Calculated properties

Ba8PtIn2 (C2/m, #12); r2SCAN meta-GGA; ρ: 4.45 g cm⁻³
AgIn5 (P4/mmm, #123); r2SCAN meta-GGA; ρ: 7.77 g cm⁻³
Au4In3Sn (Pmm2); r2SCAN meta-GGA; ρ: 12.2 g cm⁻³
SrZn2Sn2 (P21/m, #11); r2SCAN meta-GGA; ρ: 6.23 g cm⁻³
NaVSe2 (R-3m, #166); r2SCAN meta-GGA; ρ: 4.60 g cm⁻³; vs experiment: density = 4.63 g/cm³ (type II, NaCrS2 type, 300 K, X-ray density, X-ray diffraction)
Ti3Bi2 (R-3m); r2SCAN meta-GGA; ρ: 8.65 g cm⁻³
La2YZn2Ga2 (R-3m, #166); r2SCAN meta-GGA; ρ: 6.69 g cm⁻³
TaRuSi (Ima2, #46); r2SCAN meta-GGA; ρ: 11.8 g cm⁻³